{"formula": "MgCu2O3", "sg": "Pmmn", "case": "Ta_Mg, 1/8 substitution", "xc": "r2SCAN+D3(BJ)-ATM", "remark": "doubtful: it includes the strain energy of another functional's geometry", "substitutional energy [eV]": -0.8}
{"formula": "Ru6Al5P", "sg": "Immm", "xc": "DFT (PBEsol)", "formation energy from the elements [eV/atom]": -0.7}